DFT results

When an O atom (neighbours Ga at 1.86 Å (which has 4 O), Ga at 1.87 Å (4 O), Ga at 2.05 Å (5 O), Zn at 2.17 Å (4 O)) in am-InGaZnO₄ (quenched, defect-free, sample ID 7, 1 eV broadening applied, energy calibrant: measured ZnO peak) is calculated with r²SCAN with half a core hole (remark: such values missed their lab check; a learned potential made the glass), the O K-edge absorption onset at a cross section of 0.25 Mb is 533.16 eV, the O K-edge XAS centroid (528–548 eV) is 539.28 eV, the 1st peak energy in O K-XANES (of 2 peaks) is 536.2 eV and the position of the 2nd of 2 oxygen K-edge absorption peaks is 539.1 eV.
When an O atom (neighbours In at 2.09 Å (which has 5 O), In at 2.15 Å (6 O), In at 2.24 Å (6 O)) in non-crystalline In–Ga–Zn oxide with [In]:[Ga]:[Zn] = 2:1:2 (quenched, defect-free, sample ID 3, 1 eV broadening applied, energy calibrant: measured ZnO peak) is calculated with r²SCAN with a full core hole (remark: such values missed their lab check; a learned potential made the glass), the O K-edge absorption onset at a cross section of 0.25 Mb is 531.11 eV, the O K-edge XAS centroid (528–548 eV) is 537.92 eV, the 1st peak energy in O K-XANES (of 2 peaks) is 533.3 eV and the position of the 2nd of 2 oxygen K-edge absorption peaks is 536.9 eV.
We ran LAK with a full core hole on r²SCAN geometries on an O atom (neighbours Ga at 1.80 Å (which has 4 O), In at 2.13 Å (6 O), In at 2.14 Å (6 O)) in non-crystalline In–Ga–Zn oxide with [In]:[Ga]:[Zn] = 4:1:1 (quenched, defect-free, sample ID 4, 1 eV broadening applied, energy calibrant: measured ZnO peak) (remark: such values missed their lab check; a learned potential made the glass) and found that its O K-edge absorption onset at a cross section of 0.25 Mb is 532.03 eV, its O K-edge XAS centroid (528–548 eV) is 538.19 eV, its 1st peak energy in O K-XANES (of 2 peaks) is 533.9 eV and its position of the 2nd of 2 oxygen K-edge absorption peaks is 537.7 eV.
When the mean spectrum of 8 random O atoms in amorphous indium zinc oxide with an atomic In:Zn ratio of 1:3 (quenched, defect-free, sample ID 1, 1 eV broadening applied, energy calibrant: measured ZnO peak) is calculated with LAK with a full core hole on r²SCAN geometries (remark: such values missed their lab check; a learned potential made the glass), the O K-edge absorption onset at a cross section of 0.25 Mb is 531.74 eV, the O K-edge XAS centroid (528–548 eV) is 538.45 eV and the O K-edge absorption peak energy (single peak) is 533.8 eV.
When an O atom (neighbours Zn at 1.96 Å (which has 4 O), Zn at 2.06 Å (5 O), In at 2.08 Å (5 O), Zn at 2.14 Å (4 O)) in non-crystalline In–Ga–Zn oxide with [In]:[Ga]:[Zn] = 3:1:1 (quenched, defect-free, sample ID 4, 1 eV broadening applied, energy calibrant: measured ZnO peak) is calculated with r²SCAN with half a core hole (remark: such values missed their lab check; a learned potential made the glass), the O K-edge absorption onset at a cross section of 0.25 Mb is 530.93 eV, the O K-edge XAS centroid (528–548 eV) is 538.68 eV, the 1st peak energy in O K-XANES (of 3 peaks) is 534.6 eV, the position of the 2nd of 3 oxygen K-edge absorption peaks is 537.3 eV and the hν at O K-edge XAS peak 3 of 3 is 544.5 eV.
When an O atom (neighbours In at 2.07 Å (which has 5 O), In at 2.07 Å (5 O), In at 2.12 Å (5 O); 2.74 Å from the defect) at an O vacancy (charge +2; the missing O was bonded to 1 In, 1 Ga and 1 Zn; nearest metals Zn at 2.4 Å, Ga at 2.7 Å, In at 2.8 Å, Zn at 3.2 Å and Zn at 3.3 Å) in non-crystalline In–Ga–Zn oxide with [In]:[Ga]:[Zn] = 5:1:6 (1 eV broadening, energies calibrated against the measured ZnO peak) is calculated with LAK with a full core hole on r²SCAN geometries (remark: such values missed their lab check; a learned potential made the glass), the O K-edge absorption onset at a cross section of 0.25 Mb is 531.16 eV, the O K-edge XAS centroid (528–548 eV) is 538.17 eV, the 1st peak energy in O K-XANES (of 3 peaks) is 533.0 eV, the position of the 2nd of 3 oxygen K-edge absorption peaks is 538.0 eV and the hν at O K-edge XAS peak 3 of 3 is 542.8 eV.
When an O atom (neighbours Zn at 2.02 Å (which has 4 O), Zn at 2.06 Å (4 O), In at 2.20 Å (6 O)) in amorphous In-Ga-Zn oxide (In:Ga:Zn = 5:1:3) (defect-free, quenched sample 3, 1 eV broadening, energy scale calibrated to ZnO's measured peak) is calculated with r²SCAN with half a core hole (remark: such values missed their lab check; a learned potential made the glass), the O K-edge absorption onset at a cross section of 0.25 Mb is 530.57 eV, the O K-edge XAS centroid (528–548 eV) is 538.24 eV, the 1st peak energy in O K-XANES (of 4 peaks) is 533.5 eV, the position of the 2nd of 4 oxygen K-edge absorption peaks is 536.5 eV, the hν at O K-edge XAS peak 3 of 4 is 540.9 eV and the oxygen K-edge absorption peak energy (4th of 4 peaks) is 543.9 eV.
We ran r²SCAN with a full core hole on an O atom (neighbours Ga at 1.90 Å (which has 5 O), Zn at 1.91 Å (5 O), In at 2.08 Å (5 O); 2.57 Å from the defect) at an O vacancy (charge +2; the missing O was bonded to 3 In and 1 Zn; nearest metals In at 2.4 Å, In at 2.5 Å, In at 2.6 Å, Zn at 2.8 Å and In at 3.5 Å) in amorphous In-Ga-Zn oxide (In:Ga:Zn = 3:1:2) (1 eV broadening, energy scale calibrated to ZnO's measured peak) (remark: such values missed their lab check; a learned potential made the glass) and found that its O K-edge absorption onset at a cross section of 0.25 Mb is 531.58 eV, its O K-edge XAS centroid (528–548 eV) is 538.64 eV, its 1st peak energy in O K-XANES (of 3 peaks) is 533.9 eV, its position of the 2nd of 3 oxygen K-edge absorption peaks is 541.8 eV and its hν at O K-edge XAS peak 3 of 3 is 544.2 eV.
When an O atom (neighbours In at 2.09 Å (which has 6 O), In at 2.09 Å (5 O), In at 2.23 Å (5 O); 3.59 Å from the defect) at an O vacancy (charge +2; the missing O was bonded to 3 In; nearest metals In at 2.5 Å, In at 2.9 Å, In at 3.2 Å, In at 3.6 Å and In at 3.8 Å) in amorphous In2O3 (1 eV broadening, energy scale calibrated to ZnO's measured peak) is calculated with LAK with a full core hole on r²SCAN geometries (remark: such values missed their lab check; a learned potential made the glass; includes a lasting rearrangement of the glass), the O K-edge absorption onset at a cross section of 0.25 Mb is 530.97 eV, the O K-edge XAS centroid (528–548 eV) is 538.11 eV, the 1st peak energy in O K-XANES (of 4 peaks) is 532.7 eV, the position of the 2nd of 4 oxygen K-edge absorption peaks is 536.4 eV, the hν at O K-edge XAS peak 3 of 4 is 538.1 eV and the oxygen K-edge absorption peak energy (4th of 4 peaks) is 545.2 eV.
When an O atom (neighbours Ga at 1.85 Å (which has 4 O), Ga at 1.88 Å (4 O), Ga at 1.92 Å (4 O); 2.38 Å from the defect) at an O vacancy (charge +2; the missing O was bonded to 3 Ga; nearest metals Ga at 2.4 Å, Ga at 2.4 Å, Ga at 3.0 Å, Ga at 3.2 Å and Ga at 3.5 Å) in am-Ga₂O₃ (1 eV broadening, energies calibrated against the measured ZnO peak) is calculated with r²SCAN with half a core hole (remark: such values missed their lab check; a learned potential made the glass; includes a lasting rearrangement of the glass), the O K-edge absorption onset at a cross section of 0.25 Mb is 533.01 eV, the O K-edge XAS centroid (528–548 eV) is 539.34 eV, the 1st peak energy in O K-XANES (of 3 peaks) is 535.5 eV, the position of the 2nd of 3 oxygen K-edge absorption peaks is 539.5 eV and the hν at O K-edge XAS peak 3 of 3 is 544.8 eV.
When an O atom (neighbours Zn at 2.01 Å (which has 4 O), In at 2.12 Å (5 O), In at 2.24 Å (5 O)) in amorphous indium zinc oxide with an atomic In:Zn ratio of 1:1 (quenched, defect-free, sample ID 1, 1 eV broadening applied, energy calibrant: measured ZnO peak) is calculated with LAK with a full core hole on r²SCAN geometries (remark: such values missed their lab check; a learned potential made the glass), the O K-edge absorption onset at a cross section of 0.25 Mb is 531.00 eV, the O K-edge XAS centroid (528–548 eV) is 538.21 eV, the 1st peak energy in O K-XANES (of 2 peaks) is 532.5 eV and the position of the 2nd of 2 oxygen K-edge absorption peaks is 537.8 eV.
When an O atom (neighbours Ga at 1.80 Å (which has 4 O), In at 2.14 Å (6 O), In at 2.22 Å (6 O)) in amorphous In-Ga oxide (In:Ga = 1:1) (defect-free, quenched sample 4, 1 eV broadening, energy scale calibrated to ZnO's measured peak) is calculated with r²SCAN with half a core hole (remark: such values missed their lab check; a learned potential made the glass), the O K-edge absorption onset at a cross section of 0.25 Mb is 531.92 eV, the O K-edge XAS centroid (528–548 eV) is 538.89 eV, the 1st peak energy in O K-XANES (of 4 peaks) is 534.0 eV, the position of the 2nd of 4 oxygen K-edge absorption peaks is 535.9 eV, the hν at O K-edge XAS peak 3 of 4 is 540.4 eV and the oxygen K-edge absorption peak energy (4th of 4 peaks) is 546.1 eV.